Compound & Space group & Case & Functional & Result \\
\hline
SrMgZnF6 & P312 & +1% biaxial strain in the (0001) plane & PET-MAD-S 1.6+D3(BJ) (machine-learned potential) & strain energy per atom 0.932 meV per atom; mean in-plane stress (negative in compression) 1.084 GPa \\
Au4AgCuAl2 & R-3m & +2.25% shear strain between [11-20] and [1-100] & EAM (force field) & strain energy per atom 0.647 meV per atom; shear component of the stress tensor 0.559 GPa \\
Hf2TiCrN4 & Pmm2 & -1.6% biaxial strain in the (100) plane & SevenNet-l3i5 (machine-learned potential) & strain energy per atom 6.394 meV per atom; mean in-plane stress (negative in compression) -6.124 GPa \\
Li2SrNb2O7 & I4/mmm & +1% biaxial strain in the (001) plane, other dimensions held & DFT (PBEsol) & strain energy per atom 2.813 meV per atom; mean in-plane stress (negative in compression) 4.079 GPa \\